First-principles data

## luzonite Ga0.75Al0.25As, (310) slab
r²SCAN results
remark: perhaps lowered by a distortion
surface energy: 0.98 J/m2

## scheelite-type BaWO4 (space group I41/a)
r²SCAN results
formation energy: -2.88 eV/atom
lab value: formation enthalpy -402 kcal/mol, or -2.91 eV/atom (298 K)

## trigonal Hf3InRb4SbO12 (space group No. 156)
GGA-PBEsol results
shear modulus: 64 GPa
Young's modulus: 168 GPa

## trigonal Zr14Mg6Sc10Ba2SiC19 (space group No. 164)
r²SCAN results
formation energy: -0.71 eV/atom